First-principles data

substitution step from [As(OH)3] + C2H5NO2 to [As(C2H4NO2)(OH)2] + H2O in water, ligand, in any protonation state: glycinate by r2SCAN-D4/SMD//B3LYP-D4 with no outer waters (remark: not checked against measurements, and ωB97M-V/SMD's mean absolute error on binding constants is 8.1 log units) → decimal logarithm of the equilibrium constant K at 25 °C -6.4
the aqueous equilibrium [WF6(OH)]⁻ + HF ⇌ [WF7]⁻ + H2O by ωB97M-V/SMD//B3LYP-D4 with no outer waters (remark: not checked against measurements, and ωB97M-V/SMD's mean absolute error on binding constants is 8.1 log units) → decimal logarithm of the equilibrium constant K at 25 °C 2.1, standard Gibbs free energy of reaction at 25 °C -12.0 kJ mol⁻¹
aqueous equilibrium [TaO(OH)4(H2O)]⁻ + C2H2O4 ⇌ [Ta(C2O4)(OH)4]⁻ + 2 H2O, ligand, in any protonation state: oxalate by LC-ωPBE-D3(BJ)/SMD//B3LYP-D4 with no outer waters (remark: not checked against measurements, and ωB97M-V/SMD's mean absolute error on binding constants is 8.1 log units) → decimal logarithm of the equilibrium constant K at 25 °C 19.4
the aqueous equilibrium [Sn(OH)4(H2O)2] + H3PO4 ⇌ [Sn(H2PO4)(OH)3(H2O)2] + H2O, ligand, in any protonation state: phosphate by r2SCAN-D4/SMD//B3LYP-D4 with 12 explicit outer waters (remark: not checked against measurements, and ωB97M-V/SMD's mean absolute error on binding constants is 1.8 log units) → decimal logarithm of the equilibrium constant K at 25 °C 0.8
substitution step from [Zr(OH)4(H2O)2] + CH4N2O to [Zr(CH4N2O)(OH)4(H2O)] + H2O in water, ligand, in any protonation state: urea by ωB97M-V/SMD//B3LYP-D4 with 12 explicit outer waters (remark: not checked against measurements, and ωB97M-V/SMD's mean absolute error on binding constants is 1.8 log units) → decimal logarithm of the equilibrium constant K at 25 °C 1.1, standard Gibbs free energy of reaction at 25 °C -6.1 kJ mol⁻¹
substitution step from [TaO(C2H4NO2)(OH)2(H2O)] + C2H5NO2 to [TaO(C2H4NO2)2(OH)(H2O)] + H2O in water, ligand, in any protonation state: glycinate by r2SCAN-D4/SMD//B3LYP-D4 with no outer waters (remark: not checked against measurements, and ωB97M-V/SMD's mean absolute error on binding constants is 8.1 log units) → decimal logarithm of the equilibrium constant K at 25 °C 1.2
the aqueous equilibrium [NbO(OH)3(H2O)2] + H4SiO4 ⇌ [NbO(H3SiO4)(OH)2(H2O)2] + H2O, ligand, in any protonation state: silicate by DLPNO-CCSD(T)/CBS//B3LYP-D4 plus ωB97M-V/SMD solvation with no outer waters (remark: not checked against measurements, and ωB97M-V/SMD's mean absolute error on binding constants is 8.1 log units) → decimal logarithm of the equilibrium constant K at 25 °C 3.0
ligand-exchange equilibrium [AsO2(OH)2]⁻ + H2O2 ⇌ [AsO2(HO2)(OH)]⁻ + H2O in water, ligand, in any protonation state: peroxide by LC-ωPBE-D3(BJ)/SMD//B3LYP-D4 with no outer waters (remark: not checked against measurements, and ωB97M-V/SMD's mean absolute error on binding constants is 8.1 log units) → decimal logarithm of the equilibrium constant K at 25 °C -2.5
ligand-exchange equilibrium [SbF(OH)5]⁻ + HF ⇌ [SbF2(OH)4]⁻ + H2O in water by PBE0-D3(BJ)/SMD//B3LYP-D4 with no outer waters (remark: not checked against measurements, and ωB97M-V/SMD's mean absolute error on binding constants is 8.1 log units) → decimal logarithm of the equilibrium constant K at 25 °C 7.4
[MoO4]²⁻ + H2O2 ⇌ [MoO3(O2)]²⁻ + H2O in water, ligand, in any protonation state: peroxide by LC-ωPBE-D3(BJ)/SMD//B3LYP-D4 with no outer waters (remark: not checked against measurements, and ωB97M-V/SMD's mean absolute error on binding constants is 8.1 log units) → decimal logarithm of the equilibrium constant K at 25 °C 1.8
the aqueous equilibrium [Hf(OH)4(H2O)2] + C6H6O2 ⇌ [Hf(C6H4O2)(OH)2(H2O)2] + 2 H2O, ligand, in any protonation state: catecholate by r2SCAN-D4/SMD//B3LYP-D4 with 12 explicit outer waters (remark: not checked against measurements, and ωB97M-V/SMD's mean absolute error on binding constants is 1.8 log units) → decimal logarithm of the equilibrium constant K at 25 °C 6.4
the aqueous equilibrium [Sn(OH)4(H2O)2] + H4SiO4 ⇌ [Sn(H3SiO4)(OH)3(H2O)2] + H2O, ligand, in any protonation state: silicate by r2SCAN-D4/SMD//B3LYP-D4 with 12 explicit outer waters (remark: not checked against measurements, and ωB97M-V/SMD's mean absolute error on binding constants is 1.8 log units) → decimal logarithm of the equilibrium constant K at 25 °C -1.2